{"compound": "strontium calcium antimonide (SrCaSb)", "space_group": "I4/mmm", "system": "(100) surface plane, 4.8 Å film", "method": "MACE-MPA-0 (machine-learned potential)", "surface energy [J m-2]": 0.42}
{"compound": "Ba6Ru2N6O", "space_group": "R-3", "method": "PBEsol", "E_form [eV/atom]": -0.82}
{"compound": "ScFe4Al8", "space_group": "I4/mmm", "system": "neutral Al vacancy (14-fold site), 26-atom cell, from the pure elements", "method": "r²SCAN+rVV10", "remark": "doubtful: it includes the strain energy of another functional's geometry", "E_form [eV]": 2.49}
{"compound": "chalcopyrite CuAlS2", "method": "r²SCAN", "cell length a [Å]": 5.295, "lattice constant c [Å]": 10.48, "measured": "a = 5.32, c = 10.43 Å (chalcopyrite, 298 K)"}
{"compound": "(010) Ag2Nb3Se6Te surface", "space_group": "Amm2", "system": "5.1 Å film", "method": "r²SCAN", "mean distance to the closest neighbouring atom [Å]": 2.542, "height difference between the highest and lowest nuclei in the film [Å]": 3.917, "minimum atomic pair distance r_min [Å]": 2.426}
{"compound": "Fe-Pt-Pd compound Fe5Pt4Pd", "space_group": "P2/m", "system": "(110) surface plane, 6.9 Å film", "method": "HSE12s", "theoretical bandgap [eV]": 0.00}
{"compound": "TiNbMnRu", "space_group": "P4mm", "system": "(110) surface, 19.3 Å film", "method": "PBEsol", "theoretical bandgap [eV]": 0.00}
{"compound": "Ti-Ta-Mo-Al compound TiTaMoAl", "space_group": "P4mm", "system": "(110) surface plane, 4.6 Å film", "method": "r²SCAN", "work function Φ [eV]": 4.94}